{"compound": "loss of one H atom from adsorbed RuH2(PF3)2 to the surface, forming RuH(PF3)2* and H*, on Al-terminated RuAl(100)", "method": "rev-vdW-DF2", "remark": "this method missed its lab check", "activation barrier from the adsorbed reactant [eV]": 1.31}
{"compound": "Cl-passivated Si(001)-(2×1) with rebonded SB step edges", "system": "reaction Ge2H6(g) + Cl* → GeH3* + GeH3Cl(g) (exchange with a surface group; the two bonds swap partners) at a surface Si atom that is rebonded to a step, A = 4.73 nm² per surface cell", "method": "rev-vdW-DF2//r²SCAN+rVV10", "remark": "not checked against measurements; other bonds change too; the product isn't quite the equation's", "reaction energy (from the separated reactants to the separated products) [eV]": 1.23, "reaction energy (from the separated reactants to the adsorbed products, before desorption) [eV]": 1.05, "desorption energy of the gaseous product [eV]": 0.18}
{"compound": "disordered RuO2 layer on Ru(0001), with 3.8 OH per nm² (a model of ruthenium's native oxide) versus amorphous SiO2 with 4.1 OH per nm²", "system": "initial uptake of tricarbonyl(trimethylenemethane)ruthenium after the inhibitor aniline (100 Pa; a full layer wherever it stays), gas-phase precursor at a pressure of 10 Pa", "method": "transition-state theory on optB88-vdW//r²SCAN+rVV10 (no better than guessing on published processes)", "remark": "r2SCAN+rVV10 missed its lab check on sticking probabilities; first steps on ideal surfaces, not a film's selectivity; one patch of a glass that a learned potential made; the limits are for a further step that takes 1 s or no time; the reference surface relaxed to a lower form; the slab has a lower form; this approach missed its lab check on selectivity; uptake on oxidised Ru may be too low", "lower limit of log10 of the uptake rate on oxidised Ru over that on SiO2 (250 °C)": -28.5, "lower limit of log10 of the uptake rate on oxidised Ru over that on SiO2 (350 °C)": -23.8, "upper limit of log10 of the uptake rate on oxidised Ru over that on SiO2 (250 °C)": -26.2, "upper limit of log10 of the uptake rate on oxidised Ru over that on SiO2 (350 °C)": -19.9}
{"compound": "interstitial S inside the layer in free-standing monolayer WSSe (Janus 2H)", "method": "dielectric-dependent range-separated hybrid r²SCAN", "remark": "the same atoms are lower as another defect; a charge is only barely stable; such values missed their lab check", "transition level above valence band (0/-1) [eV]": 2.68, "transition level below conduction band (0/-1) [eV]": 0.08, "transition level relative to the vacuum level (0/-1) [eV]": -3.43, "transition level above valence band (-1/-2) [eV]": 2.77, "transition level below conduction band (-1/-2) [eV]": -0.01, "transition level relative to the vacuum level (-1/-2) [eV]": -3.34}
{"compound": "reactant complex of the gas-phase ligand exchange WH2Cp2 + Al(CH3)2Cl → WHCp2Cl + AlH(CH3)2", "system": "S = 0", "method": "ωB97X-D3(BJ)", "Al-H distance (bond that the reaction forms) [Å]": 1.93, "Al-H Mayer bond order (bond that the reaction forms)": 0.17}
{"compound": "wurtzite GaN doped with 33.3% Gd on the cation sites", "system": "(0001) film, -1% biaxial strain, one Ga32Gd16N48 SQS", "method": "r²SCAN+rVV10", "mean Bader charge of Ga [e]": 1.61, "mean Bader charge of Gd [e]": 1.87, "mean Bader charge of N [e]": -1.70}
{"compound": "pristine NiAl (110) facet", "system": "surface Al atom (bonded to 6 Ni and 2 Al, and to Cl of the adsorbate; 0.2 Å above the adsorbate-free surface's top heavy atom; one of 2 alike) beside intact adsorbed InCl3, coverage 1.08 × 10¹⁴ cm⁻²", "method": "PBEsol ΔSCF on r²SCAN+rVV10 geometries", "remark": "its lab check passed, but had no case like this", "core-level Al 2p3/2 binding-energy shift (relative to the substrate's own line) [eV]": 0.46}
{"compound": "wet-etch step in which liquid water breaks the Si(OH)2-Si bond on a Si(100)-like edge of the H-capped Si10 cage", "system": "neat H₂O, 3 added explicit H₂O, direct route other than the lowest-lying one located, no intermediate adduct", "method": "PBE0-D3(BJ)/SMD//B3LYP-D4", "remark": "this method missed its lab check", "Gibbs energy barrier at 25 °C (largest rise from the reactants or any minimum reached first) [kJ/mol]": 76.6}
{"compound": "gas-phase dissociative electron attachment e⁻ + GeMe3(OtBu) → GeMe2(OtBu)⁻ + CH3", "method": "PBE0-D3(BJ)//ωB97X-D3(BJ)", "remark": "not checked against measurements", "thermochemical threshold energy at 0 K [eV]": 1.80}
{"compound": "isolated slab with 6 metal-atom layers built from bulk antipolar Pbca HfO2 in the (100) orientation", "system": "top and bottom surfaces each with 1 × (3 O removed, 2 N put in their place) per 26 Å² in-plane cell, indices in the 10.0 × 5.2 × 5.0 Å basis", "method": "one-shot HSE06 on r²SCAN+rVV10 orbitals and geometries", "remark": "not checked against measurements", "surface energy (mean of both faces, relative to the crystal and free NH3 and H2O at 0 K) [J/m²]": 4.7, "energy relative to the bulk monoclinic (P21/c) phase and free NH3 and H2O at 0 K [meV per cation]": 1351.8, "energy of the crystal that it was cut from relative to the bulk monoclinic (P21/c) phase [meV per cation]": 56.9, "energy change from the bare film (per 3 O replaced by 2 N, taking up NH3 and giving off H2O, negative if favorable) [eV]": 4.556, "change in ionisation energy from the bare film (from the bulk band edge, mean of both faces) [eV]": -0.30}
{"compound": "adsorbate-free Ge-terminated Si(001) surface with 2×1 periodicity", "system": "reaction P (second layer) + Ge (top layer) → P (top layer) + Ge (second layer) (direct exchange between the top two layers; the two bonded atoms swap places directly, with no adatom or vacancy to help), A = 2.36 nm² per surface cell", "method": "HSE06-D3(BJ)//r²SCAN+rVV10", "remark": "not checked against measurements; its electronic state is in doubt", "activation barrier [eV]": 2.11, "reverse barrier [eV]": 2.22}
{"compound": "gas-phase reaction ZnMe(acac) → ZnMe + acac", "system": "acac: acetylacetonato", "method": "a collision-limit estimate on ωB97M-V//PBE0-D3(BJ)", "remark": "not checked against measurements", "log10 of an upper bound on the high-pressure rate constant in s⁻¹ (200 °C)": -25.8, "log10 of an upper bound on the high-pressure rate constant in s⁻¹ (300 °C)": -17.9, "log10 of an upper bound on the high-pressure rate constant in s⁻¹ (400 °C)": -12.4}
{"compound": "attack of aqueous HBr that severs the Zn–O bond of Zn(OH)(H2O)2–OZn(OH)(H2O)2 (a molecular model of indium, gallium, zinc or tin oxides such as IGZO or ITO)", "system": "route starting with metal binding of the new group, in 1 M pre-associated etchant with 3 extra explicit solvent waters", "method": "B3LYP-D4/C-PCM", "remark": "this method missed its lab check; the metal has fewer neighbors than in many solids, so may react far more easily than its film; the metal may hold too few waters; ωB97M-V's barriers on metals are below measured ones; forms with a further bridge, which can be much lower, were left out", "Gibbs energy rise at 25 °C (between the two points that set ωB97M-V's barrier) [kJ/mol]": 40.4}
{"compound": "aqueous oxidation of the Si-Si bond of Si(SiH3)2(OH)-SiH3 (a cluster model of silicon) by H2O2 with F⁻", "system": "3 further explicit waters, etchant at 1 mol/L, its parts already together, an alternative to the lowest path found, multistep oxidation", "method": "ωB97M-V/SMD//B3LYP-D4", "remark": "this method missed its lab check", "Gibbs energy barrier at 25 °C (largest rise from the reactants or any minimum reached first) [kJ/mol]": 81.1}
{"compound": "thermal ALD of TiSi2 on Si-terminated C54 TiSi2(111) using TiBr4 followed by SiH3Cl", "system": "doses: 10 Pa for 2 s then 100 Pa for 10 s, with 5 s purges", "method": "a mean-field microkinetic model on r²SCAN+rVV10//rev-vdW-DF2 (worse than guessing on published processes)", "remark": "this model missed its lab check; depends on steps whose barriers are unknown; some by-products' volatility is assumed; saturation is unsure, as dense layers rebuild the surface; self-limited growth", "net Si growth per cycle (400 °C) [atoms/nm²]": 4.1, "net Ti growth per cycle (400 °C) [atoms/nm²]": 2.1}
{"compound": "wurtzite Ga0.75Sc0.25N with B on 4.17% of the cation sites", "system": "stress-free, one quasi-random Ga34Sc12B2N48 cell", "method": "DFT (LDA)", "remark": "not checked against measurements", "electromechanical coupling kt² [%]": 7.2}
{"compound": "amorphous-phase Ga2O3", "system": "Ga atom (neighbours O at 1.78, 1.79 and 1.94 Å; nearest metal Ga at 2.70 Å; 1.83 Å from the defect) with the most spin in its sphere at an O vacancy holding one H (charge 0; as H on metal; the missing O was bonded to 3 Ga; nearest metals Ga at 1.1 Å, Ga at 1.8 Å, Ga at 3.0 Å, Ga at 3.5 Å and Ga at 3.7 Å)", "method": "LAK on r²SCAN geometries", "remark": "not checked against measurements; a learned potential made the glass; the isotropic part lacks core polarization; this form is never the stable one in HSE06", "isotropic ⁶⁹Ga hyperfine coupling [MHz]": 1002, "principal ⁶⁹Ga hyperfine value (smallest in size) [MHz]": 935, "principal ⁶⁹Ga hyperfine value (middle in size) [MHz]": 943, "principal ⁶⁹Ga hyperfine value (largest in size) [MHz]": 1128}
{"compound": "one Au atom on free-standing monolayer 1H-WS2 with one S vacancy in the upper face", "system": "where it lands from above", "method": "r²SCAN+rVV10", "remark": "this method missed its lab check", "height above the sheet's mid-plane [Å]": 1.95}
{"compound": "gas-phase electron–SiFI collision process yielding the SiF⁺ fragment ion, a neutral I atom and 2 free electrons", "method": "r²SCAN-D4//ωB97X-D3(BJ)", "remark": "not checked against measurements", "thermochemical threshold energy at 0 K [eV]": 10.70}
{"compound": "gas-phase dissociative ionization e⁻ + Mo(C4H6) → Mo + 1,3-C4H6⁺ + 2 e⁻", "system": "ligand: butadiene", "method": "PBE0-D3(BJ)//ωB97X-D3(BJ)", "remark": "not checked against measurements; a ground state's spin is unsure", "thermochemical threshold energy at 0 K [eV]": 9.86}
{"compound": "amorphous Ga-Zn oxide (Ga:Zn = 1:1)", "system": "defect-free, quenched sample 1", "method": "r²SCAN ΔSCF", "remark": "such values missed their lab check; a learned potential made the glass", "change in the mean binding-energy difference O 1s less Ga 2p (relative to crystalline β-Ga2O3) [eV]": -0.13, "change in the mean binding-energy difference O 1s less Zn 2p (relative to crystalline ZnO) [eV]": -0.21}
{"compound": "amorphous In-Ga-Zn-O (In:Ga:Zn = 1:4:1)", "system": "Zn atom (bonded to 5 O; 3.76 Å from the defect) at an O vacancy (charge 0; the missing O was bonded to 1 In and 2 Ga; nearest metals Ga at 1.6 Å, Ga at 1.7 Å, In at 2.0 Å, Ga at 3.0 Å and Ga at 3.3 Å)", "method": "LAK on r²SCAN geometries", "remark": "such values missed their lab check; a learned potential made the glass; the sign means little, as η is near 1", "quadrupole coupling C_Q of ⁶⁷Zn [MHz]": -27.0}
{"compound": "sapphire (Al2O3)", "system": "Si-H pair (Si_Al–H_i), charge -1, spin 1/2, about C3 symmetry, nucleus: O with 3 Al at 1.78 to 1.88 Å, 2.6 Å from the atom with the most spin, mean of 3 alike", "method": "r²SCAN on HSE06 geometries", "quadrupole coupling eQVzz/h of ¹⁷O [MHz]": 2.84, "net spin on the atom (in its Voronoi cell) [electrons]": 0.059}
{"compound": "otherwise clean Si(001)-2×1", "system": "reaction Cl* + H* → HCl(g) (recombinative desorption) at facing atoms of two dimer rows (Si-Cl and Ge-H), 2.36 nm² cell", "method": "RPBE//r²SCAN+rVV10", "remark": "r2SCAN+rVV10 missed its lab check on barriers; a state with two lone dangling bonds may have a lower, spin-polarized form", "activation barrier [eV]": 1.57, "reverse barrier (from the adsorbed products) [eV]": 0.15, "overall barrier (largest rise from any state to a later one, desorption included) [eV]": 1.57}